DFT results

PBEsol on HSE06 geometries run on monoclinic HfO2 in P21/c, no. 14, pair made of substitutional scandium on the hafnium site and substitutional niobium on the hafnium site, charge -1, spin 1/2, about C1 symmetry, nucleus: Sc with 7 O at 2.06 to 2.31 Å, part of the defect, 3.85 Å from the atom with the most spin (remark: not checked against measurements) finished: ⁴⁵Sc quadrupolar coupling constant C_Q = -8.41 MHz
DFT-HSE06 run on 4H-SiC in P63mc, no. 186, pair made of substitutional scandium on the silicon site and substitutional phosphorus on the silicon site, 4H polytype, charge +1, spin 1/2, on the quasi-cubic site of Si and the quasi-cubic site of Si, about C1 symmetry, nucleus: Sc with 5 C at 2.09 to 2.93 Å, part of the defect, 2.15 Å from the atom with the most spin (remark: not checked against measurements) finished: ⁴⁵Sc quadrupolar coupling constant C_Q = -12.3 MHz, asymmetry parameter η = 0.52